DFT results

Sr3Mg3In8 in Immm by DFT (r2SCAN) -> energy below which phonons contribute half of the electrical resistivity at 77 K 7.9 meV
tetragonal ScNi₄As₂ in P4₂/mnm, #136 by DFT (r2SCAN) -> energy below which phonons contribute half of the electrical resistivity at 77 K 15 meV
CaMg2Au in Cmcm by PBEsol + spin-orbit coupling -> energy below which phonons contribute half of the electrical resistivity at 77 K 8.5 meV
hexagonal CaCu₅ in P6/mmm, #191 by DFT (r2SCAN) -> energy below which phonons contribute half of the electrical resistivity at 77 K 14 meV
rhombohedral Sc₄RhIr₂ in R3̄m, #166 by DFT (r2SCAN) -> energy below which phonons contribute half of the electrical resistivity at 77 K 12 meV
Sr2Pd3P3 in Immm by DFT (r2SCAN) -> energy below which phonons contribute half of the electrical resistivity at 77 K 9.4 meV
tetragonal ErCo₂B₂ in I4/mmm, #139 by DFT (r2SCAN) -> energy below which phonons contribute half of the electrical resistivity at 77 K 14 meV
hexagonal NdMgPt in P6̄2m, #189 by DFT (r2SCAN) -> energy below which phonons contribute half of the electrical resistivity at 77 K 10 meV
Bi-IV in Cmce by PBEsol + spin-orbit coupling -> energy below which phonons contribute half of the electrical resistivity at 77 K 3.6 meV
Sr2Ca2Mg in I4/mmm by DFT (r2SCAN) -> energy below which phonons contribute half of the electrical resistivity at 77 K 8.9 meV
tetragonal Ti₅S₄ in I4/m, #87 by DFT (r2SCAN) -> energy below which phonons contribute half of the electrical resistivity at 77 K 20 meV
cubic HfTa₃C₄ in Pm3̄m, #221 by DFT (r2SCAN) -> energy below which phonons contribute half of the electrical resistivity at 77 K 12 meV
cubic Sc₄Rh₇Ge₆ in Im3̄m, #229 by DFT (r2SCAN) -> energy below which phonons contribute half of the electrical resistivity at 77 K 17 meV
tetragonal HfCuSiAs in P4/nmm, #129 by PBEsol + spin-orbit coupling -> energy below which phonons contribute half of the electrical resistivity at 77 K 15 meV
rhombohedral Ta₂Nb₃Mo₂ in R3̄m, #166 by DFT (r2SCAN) -> energy below which phonons contribute half of the electrical resistivity at 77 K 16 meV
hexagonal LaPd₂Ga₃ in P6/mmm, #191 by DFT (r2SCAN) -> energy below which phonons contribute half of the electrical resistivity at 77 K 10 meV